Calculated properties

## Hf2MoPb in P4/mmm, #123
PBEsol+DMFT results
largest lasting moment of a d shell in the paramagnet: 0.000 μB
largest instantaneous moment of a d shell: 1.658 μB
mass enhancement of the quasiparticles: 1.026

## MgLa2SnO6 in R-3
DFT-PBEsol results
volume: 12.8 Å³ per atom

## YbLa2O4I in P4/mmm, +1% biaxial strain in the (001) plane
DFT-HSE06 results
strain normal to the (001) plane: -0.652 %

## GdPtAl4Ge2 in R-3m, #166
SevenNet-l3i5 (machine-learned potential) results
formation energy: -0.68 eV per atom